First-principles data

trigonal Co2B6O12F3N (space group No. 143)
functional: r2SCAN+U+rVV10
modulus of rigidity: 34 GPa
E: 88 GPa

V2(SO4)3 (space group R-3)
functional: r2SCAN+U
modulus of rigidity: 36 GPa
E: 88 GPa

triclinic Fe17ZnMg6O31N (space group No. 1)
functional: DFT (r2SCAN)
modulus of rigidity: 81 GPa
E: 211 GPa

orthorhombic neodymium ferrite
functional: DFT (r2SCAN)
modulus of rigidity: 82 GPa
E: 215 GPa

anti-Ruddlesden-Popper Ca4Sb2O (space group I4/mmm)
functional: DFT (r2SCAN)
modulus of rigidity: 37 GPa
E: 90 GPa

NiSO3·5H2O (space group P1)
functional: r2SCAN+rVV10
modulus of rigidity: 19 GPa
E: 51 GPa

Ag2ZnIn (space group Cmcm)
functional: r2SCAN+rVV10
modulus of rigidity: 30 GPa
E: 81 GPa

CsCl-type RuSi (space group Pm-3m)
functional: DFT (LDA)
modulus of rigidity: 122 GPa
E: 321 GPa